Simulation summary

At the r2SCAN meta-GGA level, diffusion of the interstitial H along the coincidence interface of C54 TiSi2(001) with Ru(0001) (matched at 1:3 surface cells, rotated by 29.9°, Ru strained by 2% and 1.4%, with a the shortest axis and c the longest) (remark: this method missed its lab check; an idealized interface; the defect probably lies lower away from the interface) shows a segregation energy of the defect from the TiSi₂ lattice interior (negative = trapped at the boundary) of -0.11 eV.
At the RPBE level, diffusion of the Ti vacancy along the coincidence interface of C54 TiSi2(001) with Si-terminated 3C-SiC(111) (matched at 3:7 surface cells, rotated by 10.7°, SiC strained by 1.6% and 1%, with a the shortest axis and c the longest) (remark: the same calculation in r2SCAN missed its lab check; an idealized interface) shows a segregation energy of the defect from the TiSi₂ lattice interior (negative = trapped at the boundary) of -1.89 eV.
At the r2SCAN meta-GGA level, diffusion of the Si self-interstitial along the coincidence interface of C54 TiSi2(001) with N-terminated wurtzite AlN(000-1) (matched at 4:9 surface cells, rotated by 0.1°, AlN strained by 2.5% and 1.9%, with a the shortest axis and c the longest) (remark: this method missed its lab check; an idealized interface) shows a segregation energy of the defect from the TiSi₂ lattice interior (negative = trapped at the boundary) of -2.94 eV.